Y2PdTe (Cmcm) / r²SCAN+rVV10 / second-order elastic constant C44: 37.2 GPa / second-order elastic constant C55: 57.6 GPa / second-order elastic constant C66: 25.5 GPa